BLa$_2$Pd$_4$Pt$_2$ in #139, under biaxial strain of -2% in the (001) plane | DFT (r2SCAN) | strain normal to the (001) plane 2.248 %
α-TeO2 in P41212, +1% biaxial strain in the (001) plane | hybrid DFT (HSE06) | strain normal to the (001) plane -0.135 %
BaO$_6$PbTa$_2$ in #123, under biaxial strain of +2% in the (001) plane | DFT (r2SCAN) | strain normal to the (001) plane -1.178 %
In$_3$Rh$_2$Ru in #139, under biaxial strain of +0.75% in the (001) plane | DFT (r2SCAN) | strain normal to the (001) plane -0.754 %
BaSrMnZn2As2O2 in I4mm, +0.5% biaxial strain in the (001) plane | DFT (r2SCAN) | strain normal to the (001) plane -0.440 %
BaGa$_6$Pd in #123, under biaxial strain of +1% in the (001) plane | DFT (r2SCAN) | strain normal to the (001) plane -0.757 %
CdSe$_5$Sn$_4$ in #87, under biaxial strain of +0.75% in the (001) plane | DFT (PBEsol) | strain normal to the (001) plane -0.186 %
HgI in #139, under biaxial strain of -3% in the (001) plane | HSE06+D3 | strain normal to the (001) plane 0.547 %
D022 Pt$_3$V, under biaxial strain of -1.2% in the (001) plane | DFT (PBEsol) | strain normal to the (001) plane 1.355 %
Sc$_5$SiTe$_4$ in #87, under biaxial strain of +1.5% in the (001) plane | DFT (r2SCAN) | strain normal to the (001) plane -0.540 %
CaCuFeGe$_2$ in #119, under biaxial strain of +2.4% in the (001) plane | DFT (PBEsol) (remark: not the ground state) | strain normal to the (001) plane -2.204 %
CdPb$_3$SSe$_3$ in #99, under biaxial strain of +1% in the (001) plane | DFT (r2SCAN) | strain normal to the (001) plane -0.294 %